r2SCAN-D4/SMD//B3LYP-D4 with no outer waters predicts that the aqueous conversion of [TiO(C4H6O6)(H2O)4]²⁺ (distorted octahedral, singlet, ligand bound by 1 carboxyl O, protonated at alcohol O ×2 and carboxyl O ×2) to [TiO(C4H6O6)(H2O)3]²⁺ (octahedral, singlet, ligand bound by 1 alcohol OH and 1 carboxyl O, protonated at alcohol O, carboxyl O ×2 and coordinated alcohol O) (balanced by liquid water; ligand, in any protonation state: L-tartrate) (remark: not checked against measurements) has a standard Gibbs energy change at 25 °C of -3.8 kJ/mol.